formula  symmetry  method  result
HgSn4Se8  R-3m  r2SCAN+rVV10  maximum ρλ over the transport axes 47.6 ×10⁻¹⁶ Ω m²
Sc2Co2Sn  Immm  r2SCAN  maximum ρλ over the transport axes 51.3 ×10⁻¹⁶ Ω m²; spin polarisation of the current 40 %